Computed values

1. La2ScYO6 (P4/mmm): PBEsol electron effective mass 0.78 m_e
2. YAlN2 (R-3m): SCAN electron effective mass 0.34 m_e
3. SnHfO2S (P4/mmm): r²SCAN electron effective mass 0.14 m_e
4. Zr2TiGeO8 (Cm): TPSS electron effective mass 1.49 m_e